First-principles data

compound, space group, system, functional, remark, result, experiment
Ga4ZnAs4S, R3m, "C substituting for As (C_As), site at 0 0 0.75, multiplicity 3, Wyckoff letter a", r2SCAN with HSE06 band edges, -, transition level above valence band (0/-1) 0.04 eV; transition level below conduction band (0/-1) 1.39 eV, -
Mo3W2V2 (100) surface, C2/m, "outermost layer V, subsurface Mo", r2SCAN meta-GGA, -, outer atoms move out from slab middle (V) -0.26 Å, -
red ZnP2, -, "C substituting for P (C_P), Wyckoff position 8b at (0.01, 0.02, 0.37)", r2SCAN with HSE06 band edges, -, unpaired electrons (charge 0) 1; unpaired electrons (charge -1) 0.00, -
Zn2SiO5, Imm2, "(010) surface, ending in 2 O over 2 Zn", r2SCAN meta-GGA, -, surface energy 1.00 J/m², -
ZnIn2Te4, I-4, "Te migration by the interstitial mechanism, path: the easiest that leads in all three directions", r2SCAN+rVV10 on a learned potential's paths, -, migration barrier in all three directions 0.67 eV, -
V0.5Ir0.5O2, P42/mnm, random alloy, r2SCAN+U, -, mixing energy 12.7 meV/atom; interaction parameter 0.152 eV per shared site; net spin moment 0.25 μB/atom; density 8.27 g/cm³; volume above Vegard's law 0.4 %, -
Sn2Se3S, P-1, "(10-1) surface, ending in 2 Se (out of Sn2Se3) over Sn2Se (out of Sn2Se3) and S, from the bulk band edges", HSE06 hybrid DFT, -, ionization potential 6.88 eV, -
AuLaBaSeS2, Cmcm, Ba-site vacancy (V_Ba), r2SCAN+rVV10 with HSE06 band edges, -, transition level above valence band (-1/-2) 0.39 eV; transition level below conduction band (-1/-2) 2.04 eV, -
ZnBa2Sb2 (110) surface, Ibam, "outermost layer Ba, subsurface Sb, from the bulk band edges", r2SCAN+rVV10, -, ionization potential 2.62 eV, -
ScInO3, R-3, -, r2SCAN with HSE06 band edges, -, p type limit above valence band 0.93 eV; n type limit below conduction band 0.35 eV, -
beta-BiKS2, -, Bi-on-K antisite defect (Bi_K), HSE06 hybrid DFT, further charges may be stable, transition level above valence band (+2/+1) 2.12 eV; transition level below conduction band (+2/+1) 0.02 eV; transition level above valence band (+1/0) 2.14 eV; transition level below conduction band (+1/0) 0.00 eV, -
baddeleyite-type HfO2, -, F–La complex (F_i–La_Hf), HSE06 hybrid DFT, the host may rearrange around La_Hf–F_i(+1); a lower state of La_Hf–F_i(+1) may be missing, net spin moment (charge +1) 1 μB, -
Mo(Te0.9665O0.0335)2, P63/mmc, random alloy, HSE06 hybrid DFT, -, gaps to the conduction edge at other points (K) 1.33 eV, -
PaOSeCl, R3m, -, r2SCAN+rVV10, -, layer thickness between outermost nuclei 3.83 Å; layer strain when freed 0.0 %; layer spacing in the crystal 6.83 Å; shortest contact between layers 3.73 Å, -
hexagonal BN, -, "migration of the S interstitial, neutral", CCSD(T) embedded in RPA+, this method missed its lab check, migration barrier (within the (0 0 1) plane) 0.14 eV, -
NiYSb, F-43m, "O substituting for Sb (O_Sb), in the growth limit that most favours this defect", r2SCAN with HSE06 band edges, -, formation energy with Fermi level in mid gap 4.49 eV, -
CdHgMg2S4, I-42m, Li substituting for Mg (Li_Mg), HSE06 hybrid DFT, -, transition level above valence band (+1/-1) 0.72 eV; transition level below conduction band (+1/-1) 1.87 eV, -
CdMg3Te4, P-43m, Nd substituting for Cd (Nd_Cd), HSE06 hybrid DFT, further charges may be stable; 4f levels left out, transition level above valence band (+1/0) 2.71 eV; transition level below conduction band (+1/0) 0.04 eV, -
Ba3P2Se8, P21/c, "F on Se's site, site 4e at 0.12 0.55 0.15", r2SCAN+rVV10 with HSE06 band edges, -, zero phonon line (hole capture at charge -1) 1.05 eV; relaxation energy (hole capture at charge -1) 0.68 eV; mean phonon energy (hole capture at charge -1) 19 meV; lower bound on the Huang Rhys factor (hole capture at charge -1) 35.2; classical barrier to nonradiative capture (hole capture at charge -1) 0.05 eV, -
NiBaSi2 (010) surface, Pmmn, "outermost layer Si, subsurface BaNi", r2SCAN meta-GGA, -, work function 3.62 eV, -
In3AgP2Te2 (114) surface, P-4m2, "outermost layer In, subsurface PTe, from the bulk band edges", HSE06 hybrid DFT, -, ionization potential 5.23 eV, -
cubic diamond (C), -, As-vacancy complex (V_C–As_C), r2SCAN meta-GGA, -, binding energy (positive if they attract) (As_C(+1) + v_C(0) → As_C–v_C(+1)) 5.52 eV; binding energy (positive if they attract) (As_C(+1) + v_C(-1) → As_C–v_C(0)) 7.08 eV; binding energy (positive if they attract) (As_C(+1) + v_C(-2) → As_C–v_C(-1)) 10.30 eV, -
antiferrodistortive TiSrO3 (100) surface, -, "outermost layer O, subsurface SrTiO", r2SCAN meta-GGA, -, tensile surface stress averaged over directions -0.2 N/m, -
lonsdaleite Ge, -, Li interstitial (Li_i), r2SCAN with HSE06 band edges, -, transition level above valence band (+1/0) 0.38 eV; transition level below conduction band (+1/0) 0.01 eV, "Ge (Fd-3m): defect level below the conduction band 0.0093 eV (for Li, donor, interstitial)"
Ba2GeS4, Pnma, "Sb substituting for Ge (Sb_Ge), in the growth limit that most favours this defect", r2SCAN+rVV10 with HSE06 band edges, "The perfect crystal gains by a distortion that a defect or a carrier set off in another calculation, so it is probably unstable at 0 K, and these numbers are for the undistorted form", formation energy with Fermi level at valence band top (charge +1) -0.38 eV; formation energy with Fermi level at valence band top (charge 0) 1.60 eV; formation energy with Fermi level at valence band top (charge -1) 2.79 eV, -
Al3InAs4, P-43m, As-on-Al antisite defect (As_Al), r2SCAN with HSE06 band edges, -, zero phonon line (electron capture at charge +1) 1.22 eV; relaxation energy (electron capture at charge +1) 0.18 eV; mean phonon energy (electron capture at charge +1) 30 meV; lower bound on the Huang Rhys factor (electron capture at charge +1) 6.0; classical barrier to nonradiative capture (electron capture at charge +1) 1.55 eV; emission peak if radiative (electron capture at charge +1) 1.05 eV, -
cation-ordered rock salt NbLi3O4, -, "neutral O-site vacancy (V_O), 8c site (0.11, 0.11, 0.11), under O-rich conditions", r2SCAN meta-GGA, -, unrelaxed formation energy 6.15 eV; change of net moment 0.0 μB, -
Zn2TeSe, P3m1, "Te-on-Zn antisite defect (Te_Zn), Wyck. 1b, frac. coords. 1/3 2/3 0.47", r2SCAN+rVV10 with HSE06 band edges, -, transition level above valence band (-1/-2) 1.14 eV; transition level below conduction band (-1/-2) 0.36 eV, -
NpIn2SrCl8, P2/m, -, r2SCAN+rVV10, -, nearest neighbours (Np–Cl) 2.83 Å; nearest neighbours (In–Cl) 2.95 Å; nearest neighbours (Sr–Cl) 2.97 Å, -
β-Si3N4, P63/m, Ge on Si's site next to Si on N's site, r2SCAN meta-GGA, Ge_Si–Si_N can rearrange into a lower defect, metastable transition level above valence band (-1/-2) 5.09 eV, -
quartz (SiO2), P3221, Ga–C complex (Ga_Si–C_O), HSE06 hybrid DFT, C_O–Ga_Si(+1) has rearranged away from the named sites; C_O–Ga_Si can rearrange into a lower defect, binding energy (positive if they attract) (C_O(+2) + Ga_Si(-1) → C_O–Ga_Si(+1)) 4.38 eV, -
BaS3 (001) surface, P21212, "outermost layer S, subsurface S and BaS", r2SCAN+rVV10, -, filled surface states above valence top 0.63 eV; tensile surface stress averaged over directions 0.0 N/m, -